{"compound": "otherwise clean Si(001)-2×1, strained by −3.0% in its plane", "system": "reaction SiH2* → SiH* + H* (decomposition of an adsorbed fragment; the group's H moves to a surface Si atom that is bonded to its site) bridging neighbouring atoms of two dimers in one row (Si and Si), 2.22 nm² cell", "method": "rev-vdW-DF2//r2SCAN+rVV10", "remark": "not checked against measurements; a state with two lone dangling bonds may have a lower, spin-polarized form; its electronic state is in doubt", "energy of the products relative to the reactants [eV]": 0.11}
{"compound": "In2O3 in the amorphous phase", "system": "In atom (bonded to 6 O; 3.76 Å from the defect) at interstitial H (charge -1; as a hydroxyl; nearest metals In at 2.6 Å, In at 2.6 Å, In at 2.8 Å, In at 2.9 Å and In at 3.0 Å)", "method": "LAK on r2SCAN geometries", "remark": "such values missed their lab check, which had only other elements; a learned potential made the glass; it may ionize in a larger cell; metals trap two of the electrons, and in HSE06 such forms are almost never as stable as charge +1; includes a lasting rearrangement of the glass", "nuclear quadrupole interaction constant C_Q(¹¹⁵In) [MHz]": 215}